Calculated properties

BPH₃F₅ in Cm, no. 8 was studied in r2SCAN+D4, where its formation enthalpy equals -1.9 eV/atom.

Within r²SCAN, LiHf2AsS3 in P-1 is found to have a magnetization M of 0.0 μB/atom.

Within PBEsol, perovskite CaNiH₃ is found to have a magnetization M of 0.0 μB/atom.

Hf₃Ge₂B₄ in R3̄m, no. 166 (without spin polarization) was studied in PBE, where its average volume per atom equals 13 Å³/atom.

RbTe in P-62m was studied in PBE, where its mass per unit volume equals 3.60 g/cc, its formation energy ΔE_cp relative to the most competing phases equals -17 meV per atom and its crystal binding energy relative to isolated atoms equals 2.44 eV/atom.

Within r2SCAN+D4, P₂Br₃Cl₄ in R3, no. 146 is found to have a magnetization M of 0.0 μB/atom.

Within PBE, Li₂TaNbO₆ in R3, no. 146 is found to have an average volume per atom of 12 Å³/atom.

C₄O₂S₄ in P2₁/c, no. 14 was studied in r2SCAN+D4, where its calculated bandgap equals 1.7 eV.